O vacancy near the interface of HfO2/SiO2 on Si(001) (model 2), located 1.0 Å into the amorphous SiO2 film from interface 1, the upper (001) silicon surface
functional: HISS
remark: one site in one model; one charge is only metastable; the same calculation in HSE06 missed its lab check
+2/0 CTL with respect to the VBM of Si: -0.74 eV
+1/0 CTL with respect to the VBM of Si: -1.74 eV

oxygen vacancy near the interface of silicon (110) with SiO2, within a-SiO2, 2.4 Å beyond interface 1, first shell of 2 Si
functional: HISS
remark: one site in one model; one charge is only metastable; not converged with the cell's size; the same calculation in HSE06 missed its lab check
+2/0 CTL with respect to the VBM of Si: -0.75 eV

near-interfacial B_Si defect with H incorporated in Si4O5N2-on-Si(001), located in Si, interface 1 at a distance of 1.1 Å
functional: HISS
remark: one site in one model; one charge is only metastable; the same calculation in HSE06 missed its lab check
+2/0 CTL with respect to the VBM of Si: -0.15 eV

O vacancy complexed with added chlorine near the interface of a HfO2 film with its Si(001) substrate, located 0.3 Å into the amorphous HfO2 film from interface 1, the upper (001) silicon surface
functional: r²SCAN
remark: one site in one model; one charge is only metastable; the defect moves or rebonds away from this site; includes a wider rearrangement of the stack; the same calculation in HSE06 missed its lab check
+1/-1 CTL with respect to the VBM of Si: 1.13 eV